[PBEsol+DMFT] trigonal ordered Hf0.25Ti0.75Zn2 (space group P3m1), neutral zinc vacancy (site 3 of 4), 36-site supercell: largest screened d-shell local moment in the paramagnetic phase = 0.974 μB, largest instantaneous d-electron local moment = 1.925 μB
[PBEsol+DMFT] tetragonal AlAu10InMn2 (space group I4/mmm): largest screened d-shell local moment in the paramagnetic phase = 3.856 μB, largest instantaneous d-electron local moment = 3.929 μB
[PBEsol+DMFT] tetragonal AgMg2Ni (110) surface (space group P4/mmm), 6.5-Å-thick slab: largest screened d-shell local moment in the paramagnetic phase = 0.062 μB, largest instantaneous d-electron local moment = 0.870 μB, quasi-particle mass in units of the bare band mass = 1.113
[PBEsol+DMFT] MgZrRhIn (space group F-43m), (110) surface, 4.6 Å film: largest screened d-shell local moment in the paramagnetic phase = 0.057 μB, largest instantaneous d-electron local moment = 1.201 μB, quasi-particle mass in units of the bare band mass = 1.026
[PBEsol+DMFT] tetragonal CoRu3V4 (110) surface (space group P4/mmm), 4.2-Å-thick slab: largest screened d-shell local moment in the paramagnetic phase = 0.443 μB, largest instantaneous d-electron local moment = 1.970 μB, quasi-particle mass in units of the bare band mass = 1.415
[PBEsol+DMFT] monoclinic CrCu2GaO4 (space group C2/m), substitutional nickel impurity at the copper site, 1 in every 8 substituted: largest screened d-shell local moment in the paramagnetic phase = 2.918 μB, largest instantaneous d-electron local moment = 3.062 μB
[PBEsol+DMFT] orthorhombic F3FeNa (space group Pnma): largest screened d-shell local moment in the paramagnetic phase = 3.919 μB, largest instantaneous d-electron local moment = 3.928 μB
[PBEsol+DMFT] tetragonal MgNiSc (space group P4/mmm): largest screened d-shell local moment in the paramagnetic phase = 0.064 μB, largest instantaneous d-electron local moment = 0.969 μB, quasi-particle mass in units of the bare band mass = 1.119
[PBEsol+DMFT] orthorhombic Co4IrRh2 (space group Imm2): largest screened d-shell local moment in the paramagnetic phase = 0.815 μB, largest instantaneous d-electron local moment = 1.668 μB, quasi-particle mass in units of the bare band mass = 1.997
[PBEsol+DMFT] rhombohedral Ca2RhZn3 (space group R-3m), neutral rhodium vacancy, 24-site supercell: largest screened d-shell local moment in the paramagnetic phase = 0.030 μB, largest instantaneous d-electron local moment = 0.968 μB
[PBEsol+DMFT] tetragonal CuMg4O5 (space group I4/m): largest screened d-shell local moment in the paramagnetic phase = 0.932 μB, largest instantaneous d-electron local moment = 0.966 μB
[PBEsol+DMFT] tetragonal O6TaTi2 (001) surface (space group P42/mnm), 17.9-Å-thick slab: largest screened d-shell local moment in the paramagnetic phase = 0.773 μB, largest instantaneous d-electron local moment = 1.321 μB
[PBEsol+DMFT] Cu2AlFeS4 (space group I-4): largest screened d-shell local moment in the paramagnetic phase = 3.274 μB, largest instantaneous d-electron local moment = 3.368 μB
[PBEsol+DMFT] hexagonal Co5Ni (10-10) surface (space group P-62m), 3.7-Å-thick slab: largest screened d-shell local moment in the paramagnetic phase = 1.682 μB, largest instantaneous d-electron local moment = 1.899 μB
[PBEsol+DMFT] trigonal AgMnSe2 (space group P-3m1): largest screened d-shell local moment in the paramagnetic phase = 4.044 μB, largest instantaneous d-electron local moment = 4.153 μB
[PBEsol+DMFT] LaFeSn3 (space group I4mm), (100) surface, 9.3 Å film: largest screened d-shell local moment in the paramagnetic phase = 1.945 μB, largest instantaneous d-electron local moment = 2.337 μB, quasi-particle mass in units of the bare band mass = 3.114
[PBEsol+DMFT] tetragonal InNbPt6 (space group P4/mmm), substitutional tungsten impurity at the niobium site, 1 in every 4 substituted: largest screened d-shell local moment in the paramagnetic phase = 0.125 μB, largest instantaneous d-electron local moment = 1.693 μB
[PBEsol+DMFT] tetragonal NiPRh (space group P4/nmm), substitutional aluminum impurity at the nickel site, 1 in every 8 substituted: largest screened d-shell local moment in the paramagnetic phase = 0.050 μB, largest instantaneous d-electron local moment = 1.205 μB
[PBEsol+DMFT] cubic AlFeHfPt (space group F-43m), neutral hafnium-on-aluminum antisite defect, 32-site supercell: largest screened d-shell local moment in the paramagnetic phase = 1.242 μB, largest instantaneous d-electron local moment = 1.942 μB
[PBEsol+DMFT] cubic BaNbO3, substitutional germanium impurity at the niobium site, doped with 12.5% germanium: largest screened d-shell local moment in the paramagnetic phase = 0.254 μB, largest instantaneous d-electron local moment = 1.502 μB
[PBEsol+DMFT] tetragonal BaFe2Se4 (space group I4/m) (remark: not the ground state): largest screened d-shell local moment in the paramagnetic phase = 1.187 μB, largest instantaneous d-electron local moment = 2.129 μB, quasi-particle mass in units of the bare band mass = 2.485
[PBEsol+DMFT] orthorhombic CsFe2Se3 (110) surface (space group Cmcm), 22.1-Å-thick slab: largest screened d-shell local moment in the paramagnetic phase = 1.173 μB, largest instantaneous d-electron local moment = 2.095 μB, quasi-particle mass in units of the bare band mass = 2.508
[PBEsol+DMFT] trigonal LaO6RuSb (space group P312): largest screened d-shell local moment in the paramagnetic phase = 1.751 μB, largest instantaneous d-electron local moment = 2.088 μB
[PBEsol+DMFT] V4MoAl (space group P4/mmm): largest screened d-shell local moment in the paramagnetic phase = 0.299 μB, largest instantaneous d-electron local moment = 1.955 μB
[PBEsol+DMFT] trigonal I3Ru (space group P-31m): largest screened d-shell local moment in the paramagnetic phase = 0.611 μB, largest instantaneous d-electron local moment = 1.474 μB, quasi-particle mass in units of the bare band mass = 1.674
[PBEsol+DMFT] Fe5Si3 (space group P63/mcm), Be substituting for Si, 1 in 12: largest screened d-shell local moment in the paramagnetic phase = 1.410 μB, largest instantaneous d-electron local moment = 2.167 μB
[PBEsol+DMFT] Heusler Co2SiTi (110) surface, 6.0-Å-thick slab: largest screened d-shell local moment in the paramagnetic phase = 0.254 μB, largest instantaneous d-electron local moment = 1.593 μB, quasi-particle mass in units of the bare band mass = 1.397
[PBEsol+DMFT] orthorhombic GeNiTa (001) surface (space group Pnma), 3.6-Å-thick slab: largest screened d-shell local moment in the paramagnetic phase = 0.068 μB, largest instantaneous d-electron local moment = 1.013 μB, quasi-particle mass in units of the bare band mass = 1.125
[PBEsol+DMFT] TaNbGe (space group Pnma), (001) surface, 8.4 Å film: largest screened d-shell local moment in the paramagnetic phase = 0.130 μB, largest instantaneous d-electron local moment = 1.749 μB, quasi-particle mass in units of the bare band mass = 1.065
[PBEsol+DMFT] cubic AlCoIrV (space group F-43m), neutral aluminum vacancy, 32-site supercell: largest screened d-shell local moment in the paramagnetic phase = 1.079 μB, largest instantaneous d-electron local moment = 1.896 μB
[PBEsol+DMFT] monoclinic B3CoFeNi (space group Pm): largest screened d-shell local moment in the paramagnetic phase = 0.513 μB, largest instantaneous d-electron local moment = 1.764 μB
[PBEsol+DMFT] tetragonal AgF6PdRb2 (space group I4/mmm), substitutional calcium impurity at the rubidium site, 1 in every 6 substituted: largest screened d-shell local moment in the paramagnetic phase = 1.551 μB, largest instantaneous d-electron local moment = 1.716 μB